Simulation summary

MgO (space group Fm-3m), C on O's site, charge -2, no free-carrier scattering, 1e20 defects/cm³ by PBEsol (partly with r²SCAN force constants) + T-matrix and Boltzmann transport (remark: the same calculation in r2SCAN missed its lab check on dopants that give free carriers) -> mean phonon-defect scattering rate at 2 THz (mass perturbation only) 0.0024 ns⁻¹, mean phonon-defect scattering rate at 3 THz (mass perturbation only) 0.011 ns⁻¹, mean phonon-defect scattering rate at 4 THz (mass perturbation only) 0.034 ns⁻¹, mean phonon-defect scattering rate at 6 THz (mass perturbation only) 0.14 ns⁻¹, mean phonon-defect scattering rate at 8 THz (mass perturbation only) 0.20 ns⁻¹, mean phonon-defect scattering rate at 12 THz (mass perturbation only) 9.5 ns⁻¹
beta-Si3N4, substitutional indium on the silicon site (InSi), -1 charge state, 1 × 10²⁰ defects per cm³, excluding phonon scattering by free carriers by r²SCAN + T-matrix and Boltzmann transport (remark: this method missed its lab check on dopants that give free carriers; this method makes the pure crystal's conductivity far too high) -> mean phonon-defect scattering rate at 2 THz (mass perturbation only) 1.6 ns⁻¹, mean phonon-defect scattering rate at 3 THz (mass perturbation only) 15 ns⁻¹, mean phonon-defect scattering rate at 4 THz (mass perturbation only) 59 ns⁻¹, mean phonon-defect scattering rate at 6 THz (mass perturbation only) 190 ns⁻¹, mean phonon-defect scattering rate at 8 THz (mass perturbation only) 91 ns⁻¹, mean phonon-defect scattering rate at 12 THz (mass perturbation only) 65 ns⁻¹
zinc-blende GaP (space group F-43m, #216), substitutional arsenic on the gallium site (AsGa), +2 charge state, 1 × 10²⁰ defects per cm³, excluding phonon scattering by free carriers by HSE06 (partly with r²SCAN force constants) + T-matrix and Boltzmann transport (remark: the same calculation in r2SCAN missed its lab check on dopants that give free carriers) -> mean phonon-defect scattering rate at 0.5 THz (mass perturbation only) 5e-05 ns⁻¹, mean phonon-defect scattering rate at 1 THz (mass perturbation only) 0.00091 ns⁻¹, mean phonon-defect scattering rate at 1.5 THz (mass perturbation only) 0.0059 ns⁻¹, mean phonon-defect scattering rate at 2 THz (mass perturbation only) 0.029 ns⁻¹, mean phonon-defect scattering rate at 3 THz (mass perturbation only) 0.52 ns⁻¹
zinc-blende InP (space group F-43m), C on In's site, charge +1, no free-carrier scattering, 1e20 defects/cm³ by PBEsol (partly with r²SCAN force constants) + T-matrix and Boltzmann transport (remark: the same calculation in r2SCAN missed its lab check on dopants that give free carriers) -> mean phonon-defect scattering rate at 0.5 THz (mass perturbation only) 0.045 ns⁻¹, mean phonon-defect scattering rate at 1 THz (mass perturbation only) 0.80 ns⁻¹, mean phonon-defect scattering rate at 1.5 THz (mass perturbation only) 5.5 ns⁻¹, mean phonon-defect scattering rate at 2 THz (mass perturbation only) 27 ns⁻¹, mean phonon-defect scattering rate at 3 THz (mass perturbation only) 210 ns⁻¹
α-Al2O3, substitutional beryllium on the aluminum site (BeAl), defect charge -1, Be in a relaxed off-site position, scattering by free carriers excluded, 1e20 defects per cm³ by HSE06 (partly with r²SCAN force constants) + T-matrix and Boltzmann transport (remark: the same calculation in r2SCAN missed its lab check on dopants that give free carriers) -> mean phonon-defect scattering rate at 2 THz (mass perturbation only) 0.031 ns⁻¹, mean phonon-defect scattering rate at 3 THz (mass perturbation only) 0.16 ns⁻¹, mean phonon-defect scattering rate at 4 THz (mass perturbation only) 0.51 ns⁻¹, mean phonon-defect scattering rate at 6 THz (mass perturbation only) 2.9 ns⁻¹, mean phonon-defect scattering rate at 8 THz (mass perturbation only) 13 ns⁻¹, mean phonon-defect scattering rate at 12 THz (mass perturbation only) 21 ns⁻¹
4H-SiC, substitutional selenium on the carbon site (SeC), 4H structure, h site of the C sublattice, defect charge +2, 1 × 10^20 defects per cm³, scattering by free carriers omitted by HSE06 (partly with r²SCAN force constants) + T-matrix and Boltzmann transport (remark: the same calculation in r2SCAN missed its lab check on dopants that give free carriers) -> mean phonon-defect scattering rate at 2 THz (mass perturbation only) 0.47 ns⁻¹, mean phonon-defect scattering rate at 3 THz (mass perturbation only) 3.1 ns⁻¹, mean phonon-defect scattering rate at 4 THz (mass perturbation only) 15 ns⁻¹, mean phonon-defect scattering rate at 6 THz (mass perturbation only) 240 ns⁻¹, mean phonon-defect scattering rate at 8 THz (mass perturbation only) 110 ns⁻¹, mean phonon-defect scattering rate at 12 THz (mass perturbation only) 64 ns⁻¹
monoclinic ZrO2 (space group P21/c), Sn on Zr's site, neutral, 1e20 defects/cm³ by r²SCAN + T-matrix and Boltzmann transport (remark: this method missed its lab check; the host's anharmonic force constants fit less well than usual) -> mean phonon-defect scattering rate at 1.5 THz (mass perturbation only) 0.051 ns⁻¹, mean phonon-defect scattering rate at 2 THz (mass perturbation only) 0.18 ns⁻¹, mean phonon-defect scattering rate at 3 THz (mass perturbation only) 1.7 ns⁻¹, mean phonon-defect scattering rate at 4 THz (mass perturbation only) 6.2 ns⁻¹, mean phonon-defect scattering rate at 6 THz (mass perturbation only) 7.0 ns⁻¹, mean phonon-defect scattering rate at 8 THz (mass perturbation only) 7.6 ns⁻¹
wurtzite AlN, substitutional antimony on the aluminum site (SbAl), -2 charge state, 1 × 10²⁰ defects per cm³, excluding phonon scattering by free carriers by PBEsol (partly with r²SCAN force constants) + T-matrix and Boltzmann transport (remark: the same calculation in r2SCAN missed its lab check on dopants that give free carriers; from a small supercell, whose images affect the defect strongly) -> mean phonon-defect scattering rate at 2 THz (mass perturbation only) 2.4 ns⁻¹, mean phonon-defect scattering rate at 3 THz (mass perturbation only) 25 ns⁻¹, mean phonon-defect scattering rate at 4 THz (mass perturbation only) 240 ns⁻¹, mean phonon-defect scattering rate at 6 THz (mass perturbation only) 100 ns⁻¹, mean phonon-defect scattering rate at 8 THz (mass perturbation only) 65 ns⁻¹, mean phonon-defect scattering rate at 12 THz (mass perturbation only) 65 ns⁻¹